Crystal & Space group & Case & Functional & Remark & Result \\
\hline
gas-phase dissociation SiEtF2 → SiEtF + F & - & - & CCSD(T)//ωB97X-D3(BJ) & not checked against measurements & energy required to break the bond at T = 0 K 5.19 eV \\
low quartz (silica) & - & (P$_\text{Si}$ + F$_\text{O}$) complex, charge +1, spin 1/2, about C1 symmetry, nucleus: O with 2 Si at 1.61 to 1.62 Å, 3.32 Å from the atom with the most spin & DFT-HSE06 & this charge is never the stable one & isotropic ¹⁷O hyperfine constant A$_{iso}$ -2.93 MHz; b(¹⁷O) in A∥ = a + 2b -1.08 MHz; C$_{Q}$(¹⁷O) -5.32 MHz; η 0.21; atomic spin population (Voronoi partitioning) 0.009 electrons; p-projected spin magnetization within the atom's PAW sphere 0.004 electrons \\
pristine Cu(111) & - & bis(ethylcyclopentadienyl)ruthenium adsorbed on a full inhibitor layer of trichloro(propyl)silane (bound by Si(nPr)Cl3 → SiC3H7Cl2* + Cl*; 2.0 per nm²), 1.48 nm² surface unit cell & transition-state theory on optB88-vdW//r²SCAN+rVV10 & not checked against measurements; with estimated vibrations & Arrhenius E$_{des}$ for intact molecular desorption at 250 °C 0.99 eV; log10 of the rate constant for non-dissociative desorption in s⁻¹ at 150 °C 6.5; log10 of the rate constant for non-dissociative desorption in s⁻¹ at 250 °C 8.7; log10 of the rate constant for non-dissociative desorption in s⁻¹ at 350 °C 10.2 \\
aminated (001) facet of monoclinic HfO$_{2}$ with bridge sites occupied by NH$_{2}$ at 3.8 groups/nm² and OH at 3.8 groups/nm² & - & aniline adsorbed, 1.06 nm² surface unit cell & rev-vdW-DF2//r²SCAN+rVV10 & not checked against measurements; the slab has a lower form & adsorption energy of the intact molecule, negative when bound -0.82 eV \\
exchange reaction MoCl$_{4}$(g) + Al(CH$_{3}$)$_{3}$(g) → Mo(CH$_{3}$)Cl$_{3}$(g) + Al(CH$_{3}$)$_{2}$Cl(g) & - & - & ωB97M-V//ωB97X-D3(BJ) & not checked against measurements & Δ$_{r}$H(298 K) -65.9 kJ mol⁻¹; Gibbs free energy of reaction at 100 °C and 1 bar -71.9 kJ mol⁻¹; Gibbs free energy of reaction at 200 °C and 1 bar -74.0 kJ mol⁻¹; Gibbs free energy of reaction at 300 °C and 1 bar -76.3 kJ mol⁻¹; Gibbs free energy of reaction at 400 °C and 1 bar -78.6 kJ mol⁻¹ \\
amorphous InGaZnO_x (In/Ga/Zn molar ratio 1/3/6) & - & Zn atom (bonded to 4 O at 1.93 to 2.07 Å), defect-free quenched configuration #3 & r²SCAN with semicore states & such values missed their lab check; a learned potential made the glass & ⁶⁷Zn NMR quadrupolar coupling parameter C_Q 17.4 MHz \\
F on O's site in amorphous In-Zn oxide (In:Zn = 1:1) & - & at an O site originally bonded to Zn at 1.96 Å, In at 2.09 Å, In at 2.14 Å, Zn at 2.22 Å & HSE06 (relaxed in HSE06) & a learned potential made the glass; not checked against measurements; one site in one model & energy of the oxygen vacancy filling reaction with half a molecule of F$_{2}$ (defect charge 0 unfilled and +1 filled, Fermi level at the conduction band minimum, negative if favoured) -4.77 eV; energy of the oxygen vacancy filling reaction with half a molecule of F$_{2}$ (defect charge +2 unfilled and +1 filled, Fermi level at the conduction band minimum, negative if favoured) -4.10 eV \\
α-alumina & R$\bar{3}$c & vanadium atom occupying an Al lattice site, net charge +2 e & DFT-r2SCAN & - & O Bader charge (mean of 3 atoms, 1.8 Å from defect centre) -1.30 e; O Bader charge (mean of 3 atoms, 2.0 Å from defect centre) -1.50 e; net Bader charge of one aluminum atom located 2.7 Å from the centre of the defect 2.51 e; Al Bader charge (mean of 3 atoms, 2.9 Å from defect centre) 2.51 e; O Bader charge (mean of 3 atoms, 3.2 Å from defect centre) -1.67 e; Al Bader charge (mean of 2 atoms, 3.3 Å from defect centre) 2.51 e \\
one Li atom on suspended single-layer 1H-WSe$_{2}$ with a vacancy cluster of one W plus three nearest-neighbour Se atoms, cut from the top face & - & - & HSE06+rVV10 on r²SCAN+rVV10 geometries & not checked against measurements; leaving the opening costs more & through-layer migration barrier for an atom landing on the upper face, relative to its landing site 0.28 eV; through-sheet diffusion barrier from below, starting at the landing site 0.18 eV \\
a bilayer of H-WSTe (Te-W-S from the bottom) on WSe2 in AbA CaC stacking & - & sites lettered from the bottom, anions in capitals, strained to a common lattice & HSE06-D3(BJ) on r²SCAN+rVV10 geometries & not checked against measurements; sensitive to the layer spacing, which this method didn't relax & stacking energy relative to AbA BcB -14.51 meV per unit cell \\
pristine W(110) & - & reaction Mo(CO)6 → Mo(CO)5* + CO* at a full inhibitor layer of methanethiol (bound by MeSH → CH3S* + ½ H2; 8.1 per nm²), 1.48 nm² surface unit cell & r²SCAN+rVV10 & not checked against measurements; a higher saddle may lie on the way; other bonds change too; the inhibitors move aside, over an unknown barrier; the top may be a constrained point on the way into the layer & ΔE‡ relative to the separated reactants 2.68 eV; increase in TS energy caused by the inhibitor, relative to the uninhibited surface, each at its best site 8.29 eV \\
cubic silicon & Fd$\bar{3}$m & Ni interstitial at the Lomer dislocation, Burgers vector 1/2⟨110⟩, line along ⟨110⟩, glide plane (001), core structure: 5/7 ring, one defect per 15.4 Å of line & DFT-r2SCAN & this method missed its lab check; the crystal between the cell's cores is strongly sheared & defect–dislocation binding energy for q = 0, positive for attraction 0.41 eV \\
amorphous form of InGaZnO$_{4}$ & - & O atom (bonded to 1 In, 1 Ga and 1 Zn; 3.46 Å from the defect) at an O vacancy (charge 0; the missing O was bonded to 2 In, 1 Ga and 1 Zn; nearest metals In at 1.9 Å, Zn at 2.0 Å, Ga at 2.0 Å, In at 2.1 Å and Zn at 3.3 Å) & LAK on r²SCAN geometries & such values missed their lab check; a learned potential made the glass & ¹⁷O quadrupole coupling constant (C_Q) 4.35 MHz \\
bixbyite In2O3 & Ia-3 & Ga on In's site, charge +1, spin 1/2, on the In site with 6 O at a mean 2.18 Å, about C1 symmetry & DD-PBE0 on HSE06 geometries & - & total net spin on gallium atoms -0.01 electrons; total net spin on indium atoms -0.03 electrons; total net spin on oxygen atoms 1.03 electrons \\
AlCpI2 adsorbed on Al/Rh-terminated RhAl(110) & - & - & rev-vdW-DF2 & some starts fell apart, so it may be short-lived & smallest bond length between Al of the adsorbate and Rh of the surface 2.55 angstrom; minimum Al(ads)-Al(surf) bond distance 2.60 angstrom; smallest bond length between C of the adsorbate and Rh of the surface 2.25 angstrom; smallest bond length between I of the adsorbate and Rh of the surface 2.90 angstrom; intra-adsorbate Al–C bond length 2.04 angstrom; longest intra-adsorbate C-C bond length 1.52 angstrom \\
amorphous LaAlO$_{3}$ network & - & reaction La-O + H2O → La-OH + H-O of one molecule with one La-O bond, lowest obtained in a survey of bonds of the same type & PBE0-D3(BJ) on r²SCAN+rVV10 geometries & the same calculation in r2SCAN+rVV10 missed its lab check on reaction energies; a learned potential made the glass; the search is unsure in glasses with a metal; the attacked bond doesn't fully break & overall reaction energy from the free gas molecule and guest-free glass to the product (negative if downhill) -1.89 eV \\